Calculated properties

With DFT (PBEsol), we obtain for Ru [Fm-3m] (under a constant hydrostatic pressure of 8 GPa, in tension along [100], other stresses relaxed, stress and strain counted from the hydrostatic state) (remark: not checked against measurements; in r2SCAN an instability sets in before the peak) a theoretical tensile strength, taken at the first true-stress peak of 56.9 GPa and a nominal tensile strain at the stress maximum of 27.5 %.
With PBEsol (partly with r²SCAN force constants) + T-matrix and Boltzmann transport, we obtain for an In<sub>C</sub> center in 3C-carborundum [F-43m, cubic] (charge +1, 2 unpaired electrons, no free-carrier scattering, 1e20 defects/cm³) (remark: the same calculation in r2SCAN missed its lab check on dopants that give free carriers; leaves out scattering by the defect's spin or reorientation; rough, as its electronic state depends on the k-points) an average phonon-defect relaxation rate 1/τ at 2 THz, mass mismatch only of 1.4 ns⁻¹, an average phonon-defect relaxation rate 1/τ at 3 THz, mass mismatch only of 12 ns⁻¹, an average phonon-defect relaxation rate 1/τ at 4 THz, mass mismatch only of 99 ns⁻¹, an average phonon-defect relaxation rate 1/τ at 6 THz, mass mismatch only of 230 ns⁻¹, an average phonon-defect relaxation rate 1/τ at 8 THz, mass mismatch only of 76 ns⁻¹ and an average phonon-defect relaxation rate 1/τ at 12 THz, mass mismatch only of 86 ns⁻¹.
Calculations on the reaction Al-O + CH3OH → Al-OCH3 + H-O of one molecule with one Al-O bond in a-LaAlO<sub>3</sub> (at one 1.75 Å bond picked as typical, with the attacked Al bonded to 4 O, and the leaving O to 2 Al and 2 La at angles of 85°, 121° and 126° to the bond) with PBE0-D3(BJ) on r²SCAN+rVV10 geometries (remark: the same calculation in r2SCAN+rVV10 missed its lab check on reaction energies; a learned potential made the glass; other bonds change too; the search is unsure in glasses with a metal; the attacked bond doesn't fully break) yield a reaction energy ΔE referenced to the isolated molecule and the bare glass, negative if favorable of 2.30 eV.
With ωB97M-V//r²SCAN+rVV10, we obtain for Si2H6 adsorbed on Si(111), with one CH3 on each top Si atom (coverage 0.87 per nm², intact) (remark: not checked against measurements) an adsorption energy (negative if bound) of -0.29 eV.
With DFT (r2SCAN), we obtain for a Nb<sub>Sc</sub> center in cubic ScAl intermetallic [Pm-3m, cubic] (rich limits set by the pure elements or spontaneous vacancies, ignoring other compounds) (remark: not checked against measurements) a heat of solution of bulk niobium at the Sc-rich limit of 1.08 eV and a heat of solution of bulk niobium at the Al-rich limit of 0.10 eV.
With PBE0-D3(BJ)//ωB97X-D3(BJ), we obtain for the gas-phase ion-pair formation e⁻ + SeH(NEt2) → Se(NEt2)⁺ + H⁻ + e⁻ (remark: not checked against measurements) a thermodynamic threshold energy at 0 K of 9.54 eV.
With r²SCAN ΔSCF on r²SCAN+rVV10 geometries, we obtain for a Cl atom (bonded to B; Cl-B 1.80 Å) of intact adsorbed BCl3 on clean (110) surface of GaAs (coverage 0.74 per nm²) (remark: its lab check passed, but had no case like this) an E<sub>B</sub>(Cl 2p3/2) (adsorbate-free surface E<sub>vac</sub> = 0, calibrated to one experimental line) of 204.13 eV.
With DFT (r2SCAN), we obtain for the 13 non-hydroxyl O atoms (those within 4 Å of the defect) at interstitial H (charge +1; as a hydroxyl; nearest metals Ga at 2.5 Å, Zn at 2.5 Å, Zn at 2.6 Å, In at 2.8 Å and Ga at 3.0 Å) in amorphous In-Ga-Zn oxide (In:Ga:Zn = 1:2:1) (remark: not checked against measurements; a learned potential made the glass; without the cell's charged background, about 0.2 eV higher per unit of positive charge) a mean initial-state chemical shift in O 1s binding energy with respect to the same sites in the defect-free host of -0.01 eV.
With rev-vdW-DF2, we obtain for orthorhombic elemental phosphorus [Cmce, orthorhombic] (black-phosphorus-type structure, axes a < c < b, in shear on (010) along [101], other stresses relaxed) (remark: not checked against measurements) an engineering shear strain at peak shear stress of 13.2 %.
With binary-encounter-Bethe (BEB) theory on G0W0 levels//ωB97X-D3(BJ), we obtain for gaseous Al(vinyl)Cl2 (name: dichloro(vinyl)aluminium) (remark: not checked against measurements) a total electron impact ionisation cross-section at 12 eV of 0.194 Å², a total electron impact ionisation cross-section at 15 eV of 2.01 Å², a total electron impact ionisation cross-section at 20 eV of 5.59 Å², a total electron impact ionisation cross-section at 30 eV of 10.4 Å², a total electron impact ionisation cross-section at 50 eV of 14.0 Å² and a total electron impact ionisation cross-section at 70 eV of 14.5 Å².
With DFT (r2SCAN), we obtain for a La<sub>Hf</sub>-N<sub>O</sub> pair in polar orthorhombic hafnium(IV) oxide [Pca2<sub>1</sub>, orthorhombic] (charge 0, at a 4-fold site of O, C1 symmetry, local vibrational mode: the only one, mainly a stretch of O-N) (remark: its lab check passed, but had no case like this; the structure may be metastable in r2SCAN; may lie within the host's longitudinal optical band) a mode frequency (harmonic) of 803 cm^-1.
With LAK ΔSCF on r²SCAN geometries, we obtain for an In atom (neighbours O at 2.08, 2.12, 2.17, 2.20, 2.21 and 2.62 Å; nearest metal Ga at 3.13 Å; 2.52 Å from the defect) at an O vacancy (charge +2; the missing O was bonded to 3 In and 1 Ga; nearest metals In at 2.4 Å, Ga at 2.5 Å, In at 2.5 Å, In at 2.6 Å and Ga at 3.3 Å) in a-In-Ga-O (cation ratio In:Ga = 2:1) (remark: not checked against measurements; a learned potential made the glass; includes a lasting rearrangement of the glass; without the cell's charged background, about 0.2 eV higher per unit of positive charge) an E<sub>B</sub>(In 3d) − ⟨E<sub>B</sub>(In 3d, defect-free film)⟩ of 0.07 eV.
With ωB97X-D3(BJ), we obtain for the gas-phase protolysis WOF4 + (CH3)2NNH2 → WO(CH3N(CH3)NH)F3 + HF a length of the new hydrogen–fluorine bond in the second reaction product of 0.93 Å and a second-product Mayer bond order for the newly created H–F bond of 0.97.
Calculations on Pt_i in amorphous Ta<sub>39</sub>Al<sub>14</sub>N<sub>47</sub> (relaxed from the largest voids, mean over sites) with RPBE on r²SCAN geometries (remark: not checked against measurements; a learned potential made the glass; an estimate, as the glass settled further at some sites) yield a solution energy relative to bulk Pt of -0.16 eV.
Calculations on the band of the antisymmetric C-H stretch of CH3 bonded to N (the higher in wavenumber of 2 such; 2 modes per cell) at the reacting site after the step O-Mo(NMe2)3* → O-MoH(NMe2)2* + MeN=CH2 (earlier: Mo(NMe2)4 binds at O-H and loses NMe2 as HNMe2) on α-cristobalite SiO<sub>2</sub>(101) surface with 4.9 single silanol groups per nm² (1.6 nm² cell) with r²SCAN+rVV10 (remark: such values missed their lab check in r2SCAN+rVV10; the product may have lower forms) yield a ν̃_harm of the band's lowest-wavenumber component of 3122 cm^-1 and a highest harmonic normal-mode frequency within the band of 3131 cm^-1.
Calculations on an Ir<sub>i</sub> center in alpha-aluminum(III) oxide (charge 0, spin 1/2, about C1 symmetry, nucleus: O with 3 Al at 1.84 to 1.88 Å and 1 Ir at 2.01 Å, 2.01 Å from the atom with the most spin) with PBEsol on HSE06 geometries (remark: this charge is never the stable one) yield an isotropic part of the ¹⁷O hyperfine tensor of -23.1 MHz, a ¹⁷O dipolar hyperfine coupling T (A∥ = a<sub>iso</sub> + 2T) of -11.7 MHz, an electric quadrupole interaction constant eQV_zz/h of O-17 of -4.15 MHz and an atomic spin population (Voronoi partitioning) of 0.068 electrons.
Calculations on an O atom (bonded to 2 Ga and 1 Zn at 1.85 to 1.90 Å) (the higher in coupling of 2 such) in amorphous Ga-Zn oxide (Ga:Zn = 2:1) (defect-free, quenched sample 3) with HSE06 on r²SCAN geometries (remark: such values missed their lab check; a learned potential made the glass) yield a C_Q(¹⁷O) of 5.98 MHz.
Calculations on the TiF₄ + SiI₃ → TiF₃ + SiFI₃ reaction with all species adsorbed on Si/Ti-terminated Ti₅Si₃(0001) with r²SCAN+rVV10//rev-vdW-DF2 (remark: the same calculation in rev-vdW-DF2 missed its lab check; run without spin, with rev-vdW-DF2's change with spin added; the program warned about an electronic state; the top lies below the separated reactants or products) yield an activation energy E<sub>a</sub> (reference: reactants adsorbed separately) of 1.94 eV.
With optB88-vdW//rev-vdW-DF2, we obtain for the decomposition of surface-bound SiHF<sub>3</sub> to surface-bound SiF<sub>3</sub> and hydrogen adatom on Pt(111) (remark: the same calculation in rev-vdW-DF2 missed its lab check; the path may rise further; it probably has a faster way to split; only an estimate, as no saddle converged) a reaction barrier measured from the adsorbed reactant of 0.36 eV and a transition-state energy relative to the gas-phase reactant of 0.06 eV.
With RPBE//r²SCAN+rVV10, we obtain for the removal of one surface atom as CF4(g) on diamond(100)-(2×1), with one H on each dimer atom, after replacing 7.9 H per nm² by F (1.01 nm² cell) (remark: not checked against measurements; an upper bound) a removal energy of the most easily removed site found, with surface species providing any ligands of 7.16 eV.
Calculations on a La<sub>Ga</sub> center in gallium mononitride (charge +1, 1 unpaired electron, no free-carrier scattering, 1e20 defects/cm³) with PBEsol (partly with r²SCAN force constants) + T-matrix and Boltzmann transport (remark: the same calculation in r2SCAN missed its lab check on dopants that give free carriers; the defect's scattering is probably a little low; leaves out scattering by the defect's spin or reorientation; rough, as its electronic state depends on the k-points; sensitive to a small gap between the defect's levels) yield a lattice thermal conductivity perpendicular to the c axis at 300 K of 71.8 W/m-K and a κ<sub>ph</sub>(300 K) along c of 70.9 W/m-K.
Calculations on cleavage fracture on a (111) plane decorated with La_Ir substitutional defects in cubic iridium [Fm-3m, cubic] (3.91 La per nm² or 1 per 4 primitive cells of the plane, neutral cell, cut between atomic planes 2.22 Å apart) with r²SCAN+rVV10 on r²SCAN geometries (remark: not checked against measurements; r2SCAN probably overstates the clean faces' magnetism) yield a change in work of separation per La solute atom vs. the undoped crystal, without surface relaxation of -1.84 eV, a critical stress σ<sub>c</sub> for rigid cleavage, estimated at the r²SCAN peak-stress opening of 32.7 GPa and a relative change in peak traction compared with the pure crystal, estimated at the r2SCAN peak opening of -27.4 %.
With ωB97M-V/C-PCM//B3LYP-D4, we obtain for Si–O bond cleavage in SiF<sub>3</sub>-OSiH<sub>3</sub> (a cluster model of SiO<sub>2</sub>) by OH⁻ in aqueous solution (no further explicit waters, etchant at 1 mol/L, associative path) (remark: this method missed its lab check; the change with temperature is unreliable; with so few waters the barrier may be far off) a log10 of the pseudo-first-order Eyring rate constant per bond in s⁻¹ at 80 °C and 1 mol/L etchant of -1.1.
With RPBE on rescaled r²SCAN geometries, we obtain for S at a vacancy trap on the Ni sublattice of orthorhombic dinickel silicide [Pnma, orthorhombic] (the lowest of the inequivalent Ni sites, S next to 8 Ni, one Si atom moved from its own site to a site of Ni, including the vacancy's formation, S taken from H2S with release of H2, removed Ni referred to the pure element) (remark: not checked against measurements) a solution energy E<sub>sol</sub> excluding zero-point energy of 3.59 eV and an E<sub>sol</sub> incl. r2SCAN ZPE of 3.51 eV.
With hybrid DFT (HSE06), we obtain for C on Si's site next to a vacancy of Ge in zinc-blende SiGe [F-43m] (an ordered alloy, net spin 0 μB at charge 0 and 1 μB at charge -1) (remark: the same atoms are lower as another defect; the spin is unsure; may be a broken-symmetry spin state; such energies were too low in their lab check) a vertical photoluminescence energy for electron capture at charge 0 of 0.33 eV, a vertical defect-to-conduction-band transition energy, initial charge -1 of 0.87 eV, a vertical luminescence energy for valence-band hole capture, initial defect charge -1 of 0.22 eV and a vertical optical ionization energy, hole to the valence band, initial charge state 0 of 0.77 eV.
Calculations on Ag_i in amorphous Ta<sub>36</sub>Si<sub>14</sub>N<sub>50</sub> (relaxed from the largest voids, mean over sites) with DFT (r2SCAN) (remark: this method missed its lab check; a learned potential made the glass; other atoms move most in some hops; some hops don't start from their lowest state; the glass settled further at some sites; an estimate, as the glass settled further at some sites; single hops understate the barrier to diffusion) yield a saddle-point energy of the lowest-barrier hop relative to bulk Ag of 3.26 eV.
Calculations on the gas-phase silylation Rh(hfac)(CO)2 + SiH2Cl2 → Rh(SiHCl2)(CO)2 + Hhfac (Hhfac: hexafluoroacetylacetone (enol), hfac: hexafluoroacetylacetonate) with ωB97X-D3(BJ) yield a singlet TS entropy with respect to the isolated reactants (step 1 of 2, 298 K, 1 bar) of -174.6 J/(mol K) and a ZPE correction to the TS enthalpy relative to the isolated reactants (singlet surface, step 1 of 2) of 1.0 kJ mol⁻¹.
With hybrid DFT (HSE06), we obtain for a B<sub>Si</sub>-N<sub>O</sub> pair in hafnon (hafnium(IV) silicate) (charge -1, spin 1/2, about Cs symmetry, nucleus: N with 1 B at 1.55 Å and 2 Hf at 2.18 to 2.24 Å, part of the defect and with the most spin) a ¹⁴N A-tensor eigenvalue of smallest magnitude of -13.9 MHz, a principal component of A(¹⁴N) with the second-largest magnitude of -15.4 MHz, a principal ¹⁴N hyperfine coupling constant of largest magnitude of 102 MHz and a core spin-polarisation contribution to the ¹⁴N Fermi contact term of -38.9 MHz.
With HISS, we obtain for a Si dangling bond (backed by three Si, a centre of the Pb family) near the interface of Si<sub>0.75</sub>Ge<sub>0.25</sub>(110)/SiO<sub>2</sub> interface with Si<sub>0.75</sub>Ge<sub>0.25</sub> pseudomorphically strained to Si (0.7 Å into the Si0.75Ge0.25 from interface 2, total charge 0, reaction: Si• + H2O → Si-OH + H) (remark: one path at one site in one model; the bonds that change differ from those named; the released atom ends up bonded, not free; the products have a lower arrangement; not checked against measurements) a reverse energy barrier of 0.67 eV.
With r²SCAN on HSE06 geometries, we obtain for a N<sub>O</sub>-Sc<sub>Zr</sub> pair in monoclinic zirconium(IV) oxide [P2<sub>1</sub>/c, monoclinic] (charge -1, spin 1/2, on the O site with 4 Zr at a mean 2.21 Å, about C1 symmetry, nucleus: N with 3 Zr at 2.15 to 2.21 Å and 1 Sc at 2.56 Å, part of the defect and with the most spin) (remark: this charge is never the stable one) a ¹⁴N quadrupole coupling constant e²qQ/h of 5.95 MHz and an atomic spin population (Voronoi partitioning) of 0.784 electrons.
Calculations on the reaction of BBr<sub>3</sub> with PH<sub>3</sub> to form BBr<sub>2</sub>PH<sub>2</sub> and HBr in the gas phase with r²SCAN-D4//ωB97X-D3(BJ) (remark: the same calculation in ωB97M-V missed its lab check on activation energies) yield an enthalpy of the singlet transition state relative to the separated reactants at 298 K of 84.4 kJ mol⁻¹.
With rev-vdW-DF2, we obtain for the band of the antisymmetric stretch of H bonded to Mo and Si (mixed with the symmetric stretch of H bonded to Mo and Si; 2 modes per cell) at the reacting site after the step SiH3(NiPr2) → SiH3* + NiPr2* on bare Mo(110) (1.1 nm² cell) (remark: not checked against measurements; the product may have lower forms) an infrared intensity I<sub>⊥</sub> (per cell, field perpendicular to the surface plane) of 0.8 km/mol.